DD-PBE0 on HSE06 geometries gives the C–Te complex (C<sub>Si</sub>–Te<sub>Si</sub>) in diamond cubic Si (charge +1, spin 1/2, about C3v symmetry, nucleus: Si with 4 Si at 2.35 to 2.36 Å, 3.35 Å from the atom with the most spin, mean of 3 alike) (remark: sensitive to the k-mesh; the isotropic part lacks core polarization) an isotropic ²⁹Si hyperfine coupling a of -24.8 MHz and an axial ²⁹Si hyperfine coupling b (A∥ = a + 2b) of -4.15 MHz.